Simulation summary

* KBiO2 (space group C2/c): r2SCAN theoretical energy band gap 2.2 eV
* GeSi5N8 (space group R-3m), -1% biaxial strain in the (0001) plane: HSE06@PBE theoretical energy band gap 3.9 eV